First-principles data

- InNaO$_8$W$_2$ [P2/c, monoclinic], ordered P2/c structure with 100% unlike-atom pairs: DFT-LDA E − E(P2/c order, 0% unlike pairs) 1.109 meV/atom
- Ag$_3$Ca$_3$PSb$_2$ [P$\bar{6}$, hexagonal], cell parameters taken from Ca$_3$Ag$_3$PAs$_2$: DFT (PBEsol) bulk elastic modulus 102 GPa
- Ruddlesden–Popper Ba$_3$O$_7$Sn$_2$: DFT (PBEsol) electron effective mass m* 0.34 m_e
- AuNi$_5$Zn$_6$ [Pmmm, orthorhombic], +1% (100) biaxial strain: DFT (PBE) calculated energy gap 0.0 eV
- Al$_2$Cu [I4/mmm, tetragonal]: r2SCAN meta-GGA (remark: doubtful) average Fermi velocity 10.54 10⁵ m/s
- BrCsI$_2$Pb perovskite [P4/mmm, tetragonal]: GW (G0W0 from PBE) calculated energy gap 2.0 eV
- GaIn$_2$PSb$_2$ [Imm2, orthorhombic], +1.8% shear deformation between [100] and [001]: PBE+D3 calculated energy gap 0.0 eV
- ordered Mg$_{0.75}$Zn$_{0.25}$F$_2$ [Cmmm, orthorhombic]: DFT (PBE) volume 12 Å³/atom